First-principles data

With RPBE on rescaled PBEsol geometries, we obtain for a free-standing (0001) slab, 1.19 nm thick, of cobalt (Co) (#194) (6 ML thick) (remark: not checked against measurements) an excess energy with respect to bulk at 0 K of 0.212 eV per atom and a surface excess energy based on nominal area at 0 K of 1.86 J m-2.

Calculations on a free-standing (100) slab, 0.19 nm thick, of iridium (Ir) (#225) (thickness of 1 atomic plane) with r2SCAN (remark: not checked against measurements; the relaxation wasn't fully converged; magnetic here, unlike the bulk, perhaps spuriously) yield an excess energy with respect to bulk at 0 K of 2.986 eV per atom and a surface excess energy based on nominal area at 0 K of 3.22 J m-2.

With PBEsol on rescaled r2SCAN geometries, we obtain for a free-standing 0.77 nm diameter [001] nanowire of MoSi2 (I4/mmm) (27 atoms per repeat, as Mo9Si18) (remark: not checked against measurements) an excess energy with respect to bulk at 0 K of 1.080 eV per atom and a surface excess energy based on nominal area at 0 K of 2.49 J m-2.

With PBEsol on rescaled r2SCAN geometries, we obtain for a free-standing (001) slab, 0.85 nm thick, of titanium disilicide (TiSi2) (#70) (a < b < c, 4 atomic layers thick) (remark: not checked against measurements) an excess energy with respect to bulk at 0 K of 0.440 eV per atom and a surface excess energy based on nominal area at 0 K of 2.16 J m-2.

With RPBE on rescaled r2SCAN geometries, we obtain for a free-standing (110) slab, 4.05 nm thick, of copper (Cu) (#225) (32 ML thick) (remark: not checked against measurements) an excess energy with respect to bulk at 0 K of 0.048 eV per atom and a surface excess energy based on nominal area at 0 K of 1.28 J m-2.

With RPBE on rescaled r2SCAN geometries, we obtain for a free-standing 1.09 nm thick (112) film of TaP (I41md) (10 atomic layers, unlike faces with the top one Ta-terminated) (remark: not checked against measurements) an excess energy with respect to bulk at 0 K of 0.375 eV per atom and a surface excess energy based on nominal area at 0 K of 2.04 J m-2.

Calculations on a freestanding nanowire (growth direction [111], diameter 1.18 nm) of molybdenum (Mo) (#229) (19-atom repeat unit) with PBEsol on rescaled r2SCAN geometries (remark: not checked against measurements) yield an excess energy with respect to bulk at 0 K of 1.091 eV per atom and a surface excess energy based on nominal area at 0 K of 3.34 J m-2.

With r2SCAN, we obtain for a free-standing (10-10) slab, 0.47 nm thick, of ruthenium (Ru) (#194) (4 atomic layers thick, outermost Ru layer on each side 0.78 Å from the subsurface layer before relaxation) (remark: not checked against measurements) an excess energy with respect to bulk at 0 K of 1.090 eV per atom and a surface excess energy based on nominal area at 0 K of 3.02 J m-2.

With r2SCAN, we obtain for a free-standing (100) slab, 0.45 nm thick, of ruthenium aluminide (RuAl) (#221) (3-atomic-layer slab with two Al-terminated surfaces) (remark: not checked against measurements; magnetic here, unlike the bulk, perhaps spuriously) an energy ΔE above the bulk crystal at T = 0 K with Al metal as the reservoir for atoms in excess of stoichiometry of 0.371 eV per atom and a surface energy per nominal area at 0 K (excess atoms referenced to Al metal) of 1.00 J m-2.

With PBEsol on rescaled r2SCAN geometries, we obtain for a free-standing (111) slab, 1.09 nm thick, of ruthenium monosilicide (RuSi) (#221) (13-atomic-layer slab with two Si-terminated surfaces) (remark: not checked against measurements) a per-atom excess energy E_exc vs. bulk (0 K, extra atoms vs. diamond Si) of 0.229 eV per atom and an excess energy normalized by nominal surface area (T = 0 K, extra atoms referred to diamond-phase Si) of 1.63 J m-2.

With PBEsol on rescaled r2SCAN geometries, we obtain for a free-standing 0.46 nm thick (111) film of Mo3Si (Pm-3n) (7 atomic layers, both faces Si-terminated) (remark: not checked against measurements) a per-atom excess energy E_exc vs. bulk (0 K, extra atoms vs. diamond Si) of 1.133 eV per atom and an excess energy normalized by nominal surface area (T = 0 K, extra atoms referred to diamond-phase Si) of 2.88 J m-2.

With PBEsol on rescaled r2SCAN geometries, we obtain for a freestanding nanowire (growth direction [100], diameter 1.09 nm) of nickel monosilicide (NiSi) (#62) (40 atoms/cell, cell formula Ni20Si20) (remark: not checked against measurements; partly reconstructed from the ideal cut) an excess energy with respect to bulk at 0 K of 0.564 eV per atom and a surface excess energy based on nominal area at 0 K of 2.08 J m-2.

With RPBE on rescaled r2SCAN geometries, we obtain for a freestanding nanowire (growth direction [110], diameter 0.43 nm) of niobium arsenide (NbAs) (#109) (4 atoms/cell, cell formula Nb2As2) (remark: not checked against measurements) an excess energy with respect to bulk at 0 K of 1.464 eV per atom and a surface excess energy based on nominal area at 0 K of 1.40 J m-2.

With PBEsol on rescaled r2SCAN geometries, we obtain for a free-standing (0001) slab, 0.8 nm thick, of molybdenum phosphide (MoP) (#187) (5-atomic-layer slab with two P-terminated surfaces) (remark: not checked against measurements) an energy ΔE above the bulk crystal at T = 0 K with a black phosphorus reservoir for atoms in excess of stoichiometry of 0.347 eV per atom and a nominal-area surface energy γ (0 K, excess atoms at the chemical potential of bulk black P) of 1.55 J m-2.

With r2SCAN, we obtain for a free-standing 1.17 nm thick (110) film of Nb (Im-3m) (5 atomic layers) (remark: not checked against measurements) an excess energy with respect to bulk at 0 K of 0.428 eV per atom and a surface excess energy based on nominal area at 0 K of 2.20 J m-2.

Calculations on a free-standing 0.44 nm thick (11-20) film of TaN (P-6m2) (3 atomic layers) with RPBE on rescaled r2SCAN geometries (remark: not checked against measurements) yield an excess energy with respect to bulk at 0 K of 0.884 eV per atom and a surface excess energy based on nominal area at 0 K of 2.84 J m-2.